r2SCAN with HSE06 band edges run on BiGaTeO6 (space group P312), Cr_Ga, at the defect's most favorable μ limit (remark: further charges may be stable) finished: formation energy with Fermi level at valence band top (charge 0) = -0.01 eV